{"compound": "Ruddlesden-Popper-type Sr5Ti4O13", "system": "(001) film at -3% biaxial strain, space group Ccce", "method": "LDA", "remark": "not checked against measurements", "calculated Eg [eV]": 2.25}
{"compound": "tetragonal (P42/nmc) phase of ZrO2 doped with Lu on 6.25% of cation sites, with 1.56% of the O sites vacant for charge compensation", "system": "clamped to the polar phase's (111) plane at -2% biaxial strain, in its own lowest orientation, one quasi-random Zr30Lu2O63 cell", "method": "LDA", "remark": "not checked against measurements", "calculated Eg (counting any defect levels) [eV]": 3.72}
{"compound": "wurtzite AlN with Mg on 16.7% of the cation sites and Ta on 8.33% of the cation sites", "system": "(0001) film at +2% biaxial strain, one quasi-random Al36Mg8Ta4N48 cell, lowest unconstrained path found for polarization reversal in 48 formula units", "method": "HSE06 on r2SCAN+rVV10 geometries", "calculated Eg (at the transition state) [eV]": 3.15}
{"compound": "Y-doped layered hexagonal AlN (16.7% of cation sites, layers held flat)", "system": "clamped to the wurtzite phase's (0001) plane at 0% biaxial strain, one quasi-random Al40Y8N48 cell", "method": "r2SCAN", "remark": "the same calculation in HSE06 missed its lab check", "calculated Eg (counting any defect levels) [eV]": 2.65}
{"compound": "(100)-oriented TiO2/ZrO2 superlattice in the rutile structure", "system": "3 and 1 cation planes in turn, stress-free, space group P2", "method": "DD-PBE0 on r2SCAN+rVV10 geometries", "remark": "not checked against measurements", "calculated Eg [eV]": 3.46}
{"compound": "vanadium-doped monoclinic Hf0.5Zr0.5O2, S.G. P21/c, cation-site fractions 12.5% V and 3.12% compensating vacancies", "system": "stress-free, one quasi-random Zr14Hf13V4O64 cell", "method": "HSE06 on r2SCAN+rVV10 geometries", "remark": "not checked against measurements", "calculated Eg (counting any defect levels) [eV]": 3.55}
{"compound": "perovskite SrTiO3 with 1 Mg for Sr in 8 formula units", "system": "stress-free, space group Amm2", "method": "HSE06 on r2SCAN+rVV10 geometries", "remark": "not checked against measurements", "calculated Eg [eV]": 3.73}
{"compound": "Dy-doped zinc-blende AlN (4.17% of cations replaced)", "system": "stress-free, one quasi-random Al46Dy2N48 cell", "method": "PBEsol", "remark": "the same calculation in HSE06 missed its lab check; 4f levels left out", "calculated Eg (counting any defect levels) [eV]": 3.01}
{"compound": "180° domain wall on the (100) plane of Pca2_1 HfO2", "system": "with the tetragonal pattern reversed and the polar layers in register, strained across the polar axis by 0% along a and -1.5% along b", "method": "r2SCAN+rVV10", "remark": "not checked against measurements", "calculated Eg (of a single domain, on the supercell's k-mesh) [eV]": 4.99, "calculated Eg (with the walls, on the supercell's k-mesh) [eV]": 4.72, "valence-band edge shift with respect to the single domain [eV]": 0.19, "CBM relative to the single-domain CBM [eV]": -0.08}
{"compound": "Mg-doped Pbcn HfO2 (3.12 cat.% Mg) with compensating O vacancies on 1.56% of O sites", "system": "clamped to the polar phase's (001) plane at -1% biaxial strain, in its own lowest orientation, one quasi-random Hf31MgO63 cell", "method": "HSE06 on r2SCAN+rVV10 geometries", "remark": "not checked against measurements", "calculated Eg (counting any defect levels) [eV]": 5.57}
{"compound": "layered hexagonal (held flat) AlN with Zn on 25% of the cation sites and Zr on 25% of the cation sites", "system": "stress-free, one quasi-random Al24Zn12Zr12N48 cell", "method": "PBEsol", "remark": "the same calculation in HSE06 missed its lab check", "calculated Eg (counting any defect levels) [eV]": 0.80}
{"compound": "Pca2₁ ZrO2 with 6.25% Gd on cation sites, compensated by vacancies on 1.56% of O sites", "system": "(111) film at -1% biaxial strain, one quasi-random Zr30Gd2O63 cell, uniform polarization reversal with oxygen crossing the cation planes, through Pbcm", "method": "HSE06 on r2SCAN+rVV10 geometries", "remark": "4f levels left out", "calculated Eg (at the transition state) [eV]": 4.63}
{"compound": "Pca2₁ HfO2 with 12.5% Lu on cation sites, compensated by vacancies on 3.12% of O sites", "system": "stress-free, one quasi-random Hf28Lu4O62 cell", "method": "r2SCAN+rVV10", "remark": "not checked against measurements", "calculated Eg (counting any defect levels) [eV]": 4.25}
{"compound": "TiO2 (rutile phase, 8-f.u. supercell, 1 Ti replaced with Sn)", "system": "(110) film clamped to the lattice of MoO2, space group Cm", "method": "DD-PBE0 on r2SCAN+rVV10 geometries", "remark": "not checked against measurements", "calculated Eg [eV]": 3.55}
{"compound": "ML WSe2/ML In2S3 vdW heterostructure (In2S3 in the polar α-In2Se3 phase)", "system": "2×2 on √3×√3 cells, rotated by 30°, the polar layer strained to fit, the polar layer's dipole away from WSe2, which lies on its sixfold side", "method": "HSE06 on r2SCAN+rVV10 geometries", "remark": "not checked against measurements", "calculated Eg [eV]": 0.16}
{"compound": "Li/P co-substituted wurtzite GaN with cation-site fractions of 12.5% Li and 12.5% P", "system": "stress-free, one quasi-random Ga36Li6P6N48 cell", "method": "HSE06", "remark": "this method missed its lab check", "calculated Eg (counting any defect levels) [eV]": 2.33}
{"compound": "polar orthorhombic (Pca21) ZrO2 with Nd on 6.25% of the cation sites and compensating vacancies on 1.56% of the O sites", "system": "stress-free, one quasi-random Zr30Nd2O63 cell", "method": "r2SCAN+rVV10", "remark": "not checked against measurements; 4f levels left out", "calculated Eg (counting any defect levels) [eV]": 3.75}
{"compound": "tetragonal (P42/nmc) phase of ZrO2 doped with Sm on 18.8% of cation sites, with 4.69% of the O sites vacant for charge compensation", "system": "stress-free, one quasi-random Zr26Sm6O61 cell", "method": "HSE06 on r2SCAN+rVV10 geometries", "remark": "not checked against measurements; the tetragonal cell is distorted, and is tetragonal only on average; nearer to cubic than to tetragonal; 4f levels left out", "calculated Eg (counting any defect levels) [eV]": 5.38}
{"compound": "5-layer stack of WS2 in AbA CaC BcB CbC BcB stacking", "system": "sites lettered from the bottom, anions in capitals", "method": "optB86b-vdW", "remark": "not checked against measurements", "calculated Eg [eV]": 1.08}
{"compound": "Pca2₁ ZrO2 with 6.25% Sc on cation sites, compensated by vacancies on 1.56% of O sites", "system": "(111) film at 0% biaxial strain, one quasi-random Zr30Sc2O63 cell", "method": "HSE06 on r2SCAN+rVV10 geometries", "remark": "not checked against measurements", "calculated Eg (counting any defect levels) [eV]": 4.92}
{"compound": "Si-substituted Pbca ZrO2 (antipolar orthorhombic), Si/(all cations) = 6.25%", "system": "clamped to the polar phase's (111) plane at +2% biaxial strain, in its own lowest orientation, one quasi-random Zr30Si2O64 cell", "method": "HSE06 on r2SCAN+rVV10 geometries", "remark": "not checked against measurements", "calculated Eg (counting any defect levels) [eV]": 5.04}
{"compound": "aluminum-doped Hf0.5Zr0.5O2, monoclinic P21/c polymorph, 12.5% cation-site substitution, 3.12% of O sites vacant as compensation", "system": "clamped to the polar phase's (111) plane at 0% biaxial strain, in its own lowest orientation, one quasi-random Hf14Zr14Al4O62 cell", "method": "r2SCAN+rVV10", "remark": "not checked against measurements; the monoclinic phase is strongly distorted", "calculated Eg (counting any defect levels) [eV]": 4.08}
{"compound": "BaZrO3 in its perovskite form", "system": "(001) film at +1% biaxial strain, space group Fmmm", "method": "DD-PBE0 on r2SCAN+rVV10 geometries", "remark": "not checked against measurements; its symmetry isn't settled", "calculated Eg [eV]": 4.98}
{"compound": "periodic (001) heterostructure of alternating B1-phase SrO and BaO layers", "system": "1 and 1 cation planes in turn, stress-free, space group P4/mmm", "method": "DD-PBE0 on r2SCAN+rVV10 geometries", "remark": "not checked against measurements; its symmetry isn't settled", "calculated Eg [eV]": 4.26}
{"compound": "polar orthorhombic (Pca21) HfO2 with uncompensated vacancies on 1.56% of the O sites", "system": "(001) film at 0% biaxial strain, Hf32O63 cell", "method": "r2SCAN+rVV10", "remark": "not checked against measurements", "calculated Eg (counting any defect levels) [eV]": 2.09}
{"compound": "B-doped layered hexagonal GaN (20.8% of cation sites, layers held flat)", "system": "stress-free, one quasi-random Ga38B10N48 cell", "method": "HSE06 on r2SCAN+rVV10 geometries", "remark": "this method missed its lab check", "calculated Eg (counting any defect levels) [eV]": 2.94}
{"compound": "tetragonal (P42/nmc) HfO2 with Ba on 6.25% of the cation sites and compensating vacancies on 3.12% of the O sites", "system": "stress-free, one quasi-random Hf30Ba2O62 cell", "method": "HSE06", "remark": "not checked against measurements; the tetragonal cell is distorted, and is tetragonal only on average", "calculated Eg (counting any defect levels) [eV]": 5.92}
{"compound": "wurtzite Zn0.67Mg0.33O with Ca on 4.17% of the cation sites", "system": "stress-free, one quasi-random Zn30Mg16Ca2O48 cell", "method": "PBEsol", "remark": "the same calculation in HSE06 missed its lab check", "calculated Eg (counting any defect levels) [eV]": 1.59}
{"compound": "Lu-doped antipolar orthorhombic Pbca HfO2 with 6.25% Lu on the cation sites and 1.56% charge-compensating O vacancies on the O sites", "system": "stress-free, one quasi-random Hf30Lu2O63 cell", "method": "HSE06 on r2SCAN+rVV10 geometries", "remark": "not checked against measurements", "calculated Eg (counting any defect levels) [eV]": 5.05}
{"compound": "tetragonal (P42/nmc) Hf0.5Zr0.5O2 with Y on 12.5% of the cation sites and compensating vacancies on 3.12% of the O sites", "system": "clamped to the polar phase's (111) plane at -2% biaxial strain, in its own lowest orientation, one quasi-random Hf14Zr14Y4O62 cell", "method": "r2SCAN+rVV10", "remark": "not checked against measurements", "calculated Eg (counting any defect levels) [eV]": 4.54}
{"compound": "Al-doped Pbcn HfO2 (6.25 cat.% Al) with compensating O vacancies on 1.56% of O sites", "system": "clamped to the polar phase's (001) plane at -3% biaxial strain, in its own lowest orientation, one quasi-random Hf30Al2O63 cell", "method": "r2SCAN+rVV10", "remark": "not checked against measurements", "calculated Eg (counting any defect levels) [eV]": 4.30}
{"compound": "(110)-oriented TiO2/SiO2 superlattice in the rutile structure", "system": "1 and 1 cation planes in turn, stress-free, space group Pmm2", "method": "HSE06 on r2SCAN+rVV10 geometries", "remark": "not checked against measurements", "calculated Eg [eV]": 3.03}